Computed values

Within one-shot HSE06 on r²SCAN+rVV10 orbitals and geometries, a free-standing (-111) film of 6 cation layers cut from monoclinic (P21/c) Hf0.5Zr0.5O2 (Hf and Zr in alternate planes, 2×1 cell, bare, doped with 1 Si for Hf per 88 Å² cell, dopants in the outermost cation layer) (remark: the same calculation in r2SCAN+rVV10 missed its lab check) is found to have a silicon segregation energy ΔE_seg (zero at the film center, negative = more stable) of -1.339 eV per Si.